Computed values

With DFT (r2SCAN), we obtain for Ba6Ga10Al2O23(O2) (P1) a self-trapped hole level depth of 3.14 eV and a self-trapping energy for holes of 1.52 eV.
With DFT (r2SCAN), we obtain for CaC2O4 (calcium oxalate) (Pmna, no. 53) a self-trapped hole level depth of 3.25 eV and a self-trapping energy for holes of 1.29 eV.